| Compound | Space group | Theory | Result |
|---|---|---|---|
| BaMgAg2 | Cmcm, No. 63 | r2SCAN | total magnetic moment per atom 0.00 μB per atom |
| TiC on 1.8 nm HfO2 and 0.7 nm SiO2, oxygen plane with 3 N, contact plane with 3 Al and 1 Si | - | PBE | threshold voltage 0.828 V; log10(JG) -8.43 A/cm²; effective work function 5.03 eV; interfacial separation energy 5.93 J/m² |